| crystal | symmetry | case | theory | calculated direct gap Eg,dir [eV] |
|---|---|---|---|---|
| ZrTiBr8 | P2 | constrained to the HfZrBr8 lattice | B3LYP+SOC | 3.409 |